Computed values

The (10-10) surface of YHg3 (space group P63/mmc) (11.3 Å film) was studied in DFT (PBEsol), where its near-Fermi-level density of states (DOS, window half-width ≈ 0.2 eV) equals 0.652 states/eV per atom.
Within HISS+SOC, Au2Zn2In(100) surface (space group P4/mbm, #127) (t_film = 7.8 Å) is found to have a near-Fermi-level density of states (DOS, window half-width ≈ 0.2 eV) of 0.281 states/eV per atom.
Within DFT (PBEsol), V8Au(101) surface (space group I4/mmm, #139) (t_film = 5.8 Å) is found to have a near-Fermi-level density of states (DOS, window half-width ≈ 0.2 eV) of 1.653 states/eV per atom.
Within DFT-LDA, a thin (100)-oriented layer of V3Ga2 (roughly 10 angstroms thick) is found to have a near-Fermi-level density of states (DOS, window half-width ≈ 0.2 eV) of 0.942 states/eV per atom.
YPdAl(001) surface (space group Pnma, #62) (t_film = 11.5 Å) was studied in MS1, where its near-Fermi-level density of states (DOS, window half-width ≈ 0.2 eV) equals 0.677 states/eV per atom.
Within r2SCAN+rVV10, the (100) surface of Ge2Si2C (space group Imm2) (7.1 Å film) (remark: doubtful: the cells may differ in a second way, such as a distortion that only some of them made, so their differences needn't come from the stated change) is found to have a near-Fermi-level density of states (DOS, window half-width ≈ 0.2 eV) of 0.220 states/eV per atom.
The (110) surface of Rh8Al (space group I4/mmm) (17.0 Å film) was studied in r2SCAN meta-GGA, where its near-Fermi-level density of states (DOS, window half-width ≈ 0.2 eV) equals 1.405 states/eV per atom.
Within HSE06 hybrid DFT, VNbO4(100) surface (space group Cmm2, #35) (t_film = 9.9 Å) is found to have a near-Fermi-level density of states (DOS, window half-width ≈ 0.2 eV) of 0.125 states/eV per atom, a spin polarization P close to the Fermi level of 40.30 % and a largest atomic spin magnetic moment of 1.668 μ_B.